First-principles data

[optB86b-vdW] LiBaBO3 (P21/c), Zn-on-B substitution, 1 in 8: cell spin magnetic moment = 1 μ_B, largest local magnetic moment (spin contribution) = 0.275 μ_B
[HSE06+D3(BJ)] Mg2Al2Se5 (P-3m1): calculated widest gap in the density of states around E_F = 2.215 eV, calculated electronic gap between occupied and empty levels = 2.215 eV
[HISS] filled skutterudite BaFe4Sb12, V_Sb^0, 34-atom simulation cell: N(E) within ~0.4 eV of E_F = 0.196 states/eV per atom, spin polarisation near the Fermi level = 51.72 %, cell spin magnetic moment = 11.01 μ_B, largest local magnetic moment (spin contribution) = 2.520 μ_B
[r2SCAN meta-GGA] As2 Ni5 (No. 15), V_Ni^0 (11-fold site), 28-atom supercell, Ni-rich conditions: formation enthalpy = -0.1 eV
[rMS-RPBEl] Pb4SSeTe2 (P4mm): calculated energy gap = 0.3 eV
[DFT-LDA] Al8 Y1 Zr3 (No. 160): N(E) within ~0.4 eV of E_F = 0.402 states/eV per atom
[r2SCAN meta-GGA] Co2 Nb1 Ru4 Ta1 (No. 123), Ta_Nb^0, 32-atom simulation cell: N(E) within ~0.4 eV of E_F = 1.004 states/eV per atom
[r2SCAN+SOC] C7 N1 Ta4 Ti4 (No. 43), distant dopant pair: N(E) within ~0.4 eV of E_F = 0.284 states/eV per atom
[OFR2] C3 Mo2 Sc2 (No. 12) (remark: doubtful: it includes the strain energy of another functional's geometry): heat of formation = -0.6 eV atom⁻¹
[r2SCAN+rVV10] Ba3 O1 Si1 (No. 74), V_O^0, 30-atom simulation cell (remark: doubtful: the moment doesn't fit the electron count, so bands are partly filled on this k-mesh): cell spin magnetic moment = 1.033 μ_B, largest local magnetic moment (spin contribution) = 0.029 μ_B
[vdW-DF-C09] Ca3 In1 N3 (No. 63), (001) face, d_slab = 12.5 Å: electron affinity χ = 2.9 eV
[rVV10] Br1 Po1 Rh1 (No. 12): B_0 = 39 GPa
[r2SCAN+D3(BJ)-ATM] Sr4Hf2Ti2O11 (Pm): N(E) within ~0.4 eV of E_F = 0.224 states/eV per atom
[r2SCAN meta-GGA] K2PtCl6-type potassium hexachlorotitanate, (111) face, d_slab = 11.2 Å: VBM depth below vacuum = 7.1 eV
[DFT (PBEsol)] As1 B5 Ga2 N6 (No. 8), Cd_Ga (3-fold site), substitution level 1/6 (remark: doubtful): substitution energy E_sub = 2.3 eV
[PET-OMat-S (machine-learned potential)] 2H-YCuO2, Ag_Cu, substitution level 1/8: substitution energy E_sub = 0.5 eV
[r2SCAN+rVV10] V7Cr (I4/mmm), (100) surface, 6.2 Å film: surface energy = 3.0 J/m2
[r2SCAN meta-GGA] RaCd2Sb2 (P-3m1): calculated electronic gap between occupied and empty levels = 0.183 eV
[DFT (PBEsol)] C1 Ge13 (No. 119), Ga_Ge (site 4 of 7), substitution level 1/26: N(E) within ~0.4 eV of E_F = 0.152 states/eV per atom
[r2SCAN meta-GGA] Ge (germanium) (No. 96), Mg_Ge (site 1 of 2), substitution level 1/48: a-axis length = 5.985 angstrom, length of lattice vector c = 7.052 angstrom, ⟨d_NN⟩ (dopant site, 4-fold coordination) = 2.650 angstrom, lattice volume change on a per-atom basis = 0.695 %
[HSE06 hybrid DFT] Ge1 Pd1 S1 (No. 29): calculated widest gap in the density of states around E_F = 0.479 eV, calculated electronic gap between occupied and empty levels = 0.479 eV
[r2SCAN+rVV10] Os1 P12 Ru2 (No. 1) (remark: doubtful: it includes the strain energy of another functional's geometry): ΔE_mix vs. P-1 OsP4 and P-1 RuP4 = 0.621 meV/atom
[r2SCAN meta-GGA] ordered AlP0.75As0.25 (No. 38), V_P^0 (site 2 of 4), 32-atom cell, chemical potentials of the pure elements: formation enthalpy = 4.7 eV
[DFT (PBEsol)] Co1 Mg1 Ru1 Si1 (No. 216), Co_Ru^0, 32-atom simulation cell: N(E) within ~0.4 eV of E_F = 0.630 states/eV per atom
[r2SCAN meta-GGA] La2Fe2Al2C (C2/m): heat of formation = -0.2 eV atom⁻¹
[r2SCAN meta-GGA] Zr10ZnCdPb6 (P-31m): heat of formation = -0.4 eV atom⁻¹
[vdW-DF3-opt2] Al1 La1 Pt4 Zn2 (No. 166), (10-10) face, d_slab = 6.2 Å: N(E) within ~0.2 eV of E_F = 0.437 states/eV per atom
[DFT (PBEsol)] Al3 Ga4 P3 Sb4 (No. 160), Si_P (site 3 of 3), dopant: Si, 16.7% (remark: doubtful): cell spin magnetic moment = 0.160 μ_B, largest local magnetic moment (spin contribution) = 0.036 μ_B
[r2SCAN meta-GGA] Pd3S (Cmcm), (100) surface, 3.7 Å film: WF = 4.3 eV
[optPBE-vdW] Co5 Ir4 (No. 139), (100) face, d_slab = 7.7 Å: WF = 4.8 eV
[r2SCAN meta-GGA] Ga2 S1 Se2 (No. 8), (010) face, d_slab = 5.6 Å: VBM depth below vacuum = 6.1 eV
[DFT (PBEsol)] Nb2 Sc1 Si2 (No. 127), (100) face, d_slab = 13.7 Å: N(E) within ~0.2 eV of E_F = 0.747 states/eV per atom